Simulation summary

r²SCAN run on trigonal Ir-Sn compound Ir₂Sn₃(0001) [P-3m1, trigonal] finished: work function = 4.59 eV
GGA-PBEsol run on LaRu2Ga2B [P4/mmm], (001) surface finished: work function = 2.64 eV
r²SCAN run on cubic Sc₃GeB(110) [Pm-3m, cubic] finished: work function = 2.53 eV
r²SCAN run on cubic ruthenium silicide Ru₂Si(110) [Fm-3m, cubic] finished: work function = 4.88 eV
r²SCAN run on Rh2Te [I4/mmm], (102) surface finished: work function = 4.68 eV
GGA-PBEsol run on C15 ZrCr2 [Fd-3m], (111) surface, no spin finished: work function = 3.04 eV
r2SCAN+rVV10 run on LaY2C4 [C2/m], (001) surface finished: work function = 3.76 eV
r²SCAN run on tetragonal Hf-Ti-Pt-Zn compound HfTiPt₄Zn₂(113) [P4/mmm, tetragonal] finished: work function = 4.53 eV